DFT results

At the hybrid DFT (HSE06) level, layered perovskite Rb₂MgF₄ (+3% uniaxial strain along [100]) shows a calculated VBM–CBM gap of 8.37 eV.